According to DFT (r2SCAN), S substituting for N in MoN (P63/mmc) (1 in 16) has a substitution energy of 1.99 eV.
At the BLYP level, N substituting for O (site 1 of 4) in Lu2TaNbO8 (P2) (1 in 16) (remark: doubtful: it includes the strain energy of another functional's geometry) shows a substitution energy of 4.91 eV.
At the DFT-PBEsol level, a substitutional Fe impurity at the Mn site in rhombohedral manganese monosulfide (R3̄m) (1 in 14) shows a substitution energy of 0.73 eV.
At the DFT-PBEsol level, a substitutional Fe impurity at the Co site in orthorhombic RhCo (Amm2) (under -1.2% of biaxial strain in the (10-10) plane, 1 in 16) shows a substitution energy of -0.06 eV.
According to DFT-PBEsol, a substitutional S impurity at the Br site in bromargyrite (silver(I) bromide) (1 in 16) has a substitution energy of 0.97 eV.
At the DFT (r2SCAN) level, a substitutional Ta impurity at the Ti site in orthorhombic TiRuO₄ (Cmmm) (1 in 4) (remark: doubtful: it includes the strain energy of another functional's geometry) shows a substitution energy of -0.04 eV.
According to PET-OMat-S (machine-learned potential), a substitutional Au impurity at the Pt site in pyrite-type platinum diantimonide (Pa3̄) (1 in 8) has a substitution energy of 1.14 eV.
According to DFT-PBE, B substituting for C in rock-salt HfC (Fm-3m) (1 in 16) has a substitution energy of 1.27 eV.
According to rev-vdW-DF2, a substitutional Al impurity at the Si site (next to 2 C) in orthorhombic Si₄C₃Ge (Pmm2) (1 in 16) (remark: doubtful: it includes the strain energy of another functional's geometry) has a substitution energy of -1.36 eV.
According to PET-OMat-S+D3(BJ) (machine-learned potential), a substitutional Fe impurity at the Mo site in hexagonal ordered W₀.₅Mo₀.₅Se₂ (P6̄m2) (1 in 4) has a substitution energy of 1.95 eV.
According to MACE-MPA-0+D3(BJ) (machine-learned potential), a substitutional Al impurity at the Ge site in scheelite hafnium germanate (1 in 4) has a substitution energy of -1.62 eV.
At the SCAN level, a substitutional O impurity at the N site (site 2 of 4) in alpha-silicon nitride (P31c) (1 in 16) (remark: doubtful: it includes the strain energy of another functional's geometry) shows a substitution energy of 1.70 eV.
At the PBE+D3(BJ) level, a substitutional In impurity at the Cd site (next to 6 Se) in trigonal Cd₃SSe₂ (P3̄m1) (1 in 12) shows a substitution energy of -0.34 eV.
At the DFT-PBE level, Ge substituting for Al in Cu2InAlO4 (R-3m) (1 in 4) (remark: doubtful: it includes the strain energy of another functional's geometry) shows a substitution energy of 4.42 eV.
According to PET-OMat-S (machine-learned potential), a substitutional La impurity at the Cd site in cubic CdPt₃ (Pm3̄m) (1 in 8) has a substitution energy of -2.21 eV.
According to DFT-PBEsol, a substitutional Ag impurity at the Zn site in rhombohedral MgZnSi₂O₆ (R3) (1 in 4) has a substitution energy of 4.04 eV.